Relaxed structures from a DFT study of the reaction Al(CH3)2Cl* → Al(CH3)2* + Cl* on Al-terminated γ-TiAl(110) precovered with 7.3 Br per nm²

They can include metastable forms and reference structures, such as a clean host or a free molecule. Learned potentials proposed many of the starting structures, and made any amorphous part.

A slab (Al48Br10Ti36), relaxed in rev-vdW-DF2 with the first 48 atoms held:
94
Lattice="12.1905 0 0 -4.0635 11.2331 0 0 0 27.5" pbc="T T F"
Al 0 1.404 6
Al 4.064 1.404 6
Al 8.127 1.404 6
Al 0 4.212 6
Al 4.064 4.212 6
Al 8.127 4.212 6
Al 0 7.021 6
Al 4.064 7.021 6
Al 8.127 7.021 6
Al 0 9.829 6
Al 4.064 9.829 6
Al 8.127 9.829 6
Ti 2.032 0 7.404
Ti 6.095 0 7.404
Ti 10.159 0 7.404
Ti 2.032 2.808 7.404
Ti 6.095 2.808 7.404
Ti 10.159 2.808 7.404
Ti -2.032 5.617 7.404
Ti 2.032 5.617 7.404
Ti 6.095 5.617 7.404
Ti -2.032 8.425 7.404
Ti 2.032 8.425 7.404
Ti 6.095 8.425 7.404
Al 0 1.404 8.808
Al 4.064 1.404 8.808
Al 8.127 1.404 8.808
Al 0 4.212 8.808
Al 4.064 4.212 8.808
Al 8.127 4.212 8.808
Al 0 7.021 8.808
Al 4.064 7.021 8.808
Al 8.127 7.021 8.808
Al 0 9.829 8.808
Al 4.064 9.829 8.808
Al 8.127 9.829 8.808
Ti 2.032 0 10.212
Ti 6.095 0 10.212
Ti 10.159 0 10.212
Ti 2.032 2.808 10.212
Ti 6.095 2.808 10.212
Ti 10.159 2.808 10.212
Ti -2.032 5.617 10.212
Ti 2.032 5.617 10.212
Ti 6.095 5.617 10.212
Ti -2.032 8.425 10.212
Ti 2.032 8.425 10.212
Ti 6.095 8.425 10.212
Al 8.137 1.412 11.573
Al 4.053 4.166 11.646
Al 8.128 4.231 11.572
Al 0.014 7.034 11.632
Al 4.06 6.984 11.593
Al 8.105 7.08 11.586
Al 4.065 9.821 11.579
Al 0.008 1.437 11.699
Al 4.07 1.367 11.676
Al 0.01 4.212 11.71
Al 0.006 9.81 11.705
Al 8.114 9.857 11.673
Ti 6.177 2.78 12.937
Ti 6.054 5.605 12.923
Ti 10.082 5.763 12.899
Ti 10.114 0.058 12.982
Ti 2.092 5.589 13.018
Ti 2.139 8.35 13.017
Ti 6.02 8.42 12.974
Ti -2.046 11.227 13.015
Ti 2.107 11.19 13
Ti 2.107 2.748 13.119
Ti 10.065 2.857 13.06
Ti -2.099 8.473 13.165
Al 8.112 1.424 14.44
Al 8.096 4.241 14.398
Al 7.869 7.037 14.374
Al 0.064 7.063 14.368
Al 4.099 9.807 14.429
Al 7.603 9.86 14.514
Al 4.309 7.01 14.583
Al 4.91 1.357 14.836
Al 4.796 4.178 14.758
Al -0.929 4.297 14.846
Al 11.136 1.443 15.036
Al 1.076 9.746 15.024
Br 2.352 1.122 15.285
Br 2.226 4.35 15.26
Br -2.546 9.137 15.731
Br 7.947 5.64 16.518
Br 8.169 0.012 16.577
Br -0.457 5.808 16.696
Br 5.076 2.817 16.912
Br 4.141 6.996 16.936
Br -0.584 1.623 17.306
Br 0.614 9.704 17.292
